Simulation summary

[PBEsol] WMo [P21/m]: a-axis lattice constant = 2.721 Å, unit cell dimension b = 4.454 Å, unit-cell parameter c = 5.210 Å, calculated density = 14.95 g/cc, average nearest-neighbour interatomic distance = 2.717 Å, angle β between the conventional lattice vectors a and c = 100.0 degrees
[PBEsol] rhombohedral CuTa [R3̄m, No. 166], +2.25% biaxial strain in the (0001) plane: a-axis lattice constant = 2.822 Å, unit-cell parameter c = 13.49 Å, calculated density = 13.09 g/cc, average nearest-neighbour interatomic distance = 2.777 Å, distance from tantalum to the closest atom in its first coordination shell = 2.777 Å, d_max from Ta to its first coordination shell = 2.822 Å
[r2SCAN] monoclinic CoGeNi₃Si₃ [Pm, No. 6]: a-axis lattice constant = 5.158 Å, unit cell dimension b = 3.294 Å, unit-cell parameter c = 5.718 Å, calculated density = 6.699 g/cc, average nearest-neighbour interatomic distance = 2.270 Å, angle β between the conventional lattice vectors a and c = 90.09 degrees
[PBE] ScWMn11 [Cm]: a-axis lattice constant = 11.72 Å, unit cell dimension b = 4.608 Å, unit-cell parameter c = 8.245 Å, angle β between the conventional lattice vectors a and c = 134.3 degrees
[PBE] cubic ordered Ba₀.₇₅Ca₀.₂₅F₂ [Pm3̄m, No. 221]: a-axis lattice constant = 6.089 Å, calculated density = 4.443 g/cc, average nearest-neighbour interatomic distance = 2.543 Å
[PBE] tetragonal PdW₆Zn [P4/mmm, No. 123], -2.4% uniaxial strain along [110]: a-axis lattice constant = 3.955 Å, unit-cell parameter c = 7.971 Å, calculated density = 16.98 g/cc, average nearest-neighbour interatomic distance = 2.780 Å, distance from zinc to the closest atom in its first coordination shell = 2.780 Å, d_max from Zn to its first coordination shell = 2.813 Å
[PBE] monoclinic ordered Mo₀.₃₇₅W₀.₆₂₅N [C2/m, No. 12], +1.2% uniaxial strain along [001]: a-axis lattice constant = 9.865 Å, unit cell dimension b = 5.693 Å, unit-cell parameter c = 5.836 Å, calculated density = 13.37 g/cc, average nearest-neighbour interatomic distance = 2.191 Å, distance from nitrogen to the closest atom in its first coordination shell = 2.185 Å
[PBE] Mn3GaN [Pm-3m]: a-axis lattice constant = 3.773 Å, calculated density = 7.687 g/cc, average nearest-neighbour interatomic distance = 2.043 Å, distance from manganese to the closest atom in its first coordination shell = 1.886 Å, d_max from Mn to its first coordination shell = 1.886 Å; vs observed: a = 3.898 Å (perovskite)